* ordered Hf0.5Zr0.5S2 [C2/m], temp. 300 K: r2SCAN+rVV10 lattice thermal conductivity κ_L of an individual 100 nm crystallite along the a axis 1.1 W m-1 K-1, lattice thermal conductivity along the b axis within a single 100 nm grain 7.0 W m-1 K-1, lattice contribution to the thermal conductivity along c within one grain of size 100 nm 5.2 W m-1 K-1